Calculated properties

| Compound | Case | Method | Remark | Hf 4f7/2 core-level binding energy (CLBE, from the surface's pre-adsorption vacuum level, aligned to one measured peak) [eV] |
|---|---|---|---|---|
| hydroxylated (-111) face of monoclinic-phase HfO₂ bearing 2.3 terminal and 2.3 bridging OH groups per square nanometer | surface Hf atom (bonded to 6 O, and to Cl of the adsorbate; 1.9 Å below the adsorbate-free surface's top heavy atom) beside intact adsorbed Cl2, adsorbate coverage of 0.76 per nm² | PBEsol ΔSCF on r2SCAN+rVV10 geometries | its lab check passed, but had no case like this; its calibration, in a metal, may not carry over; less sure for a transition metal in a compound | 21.15 |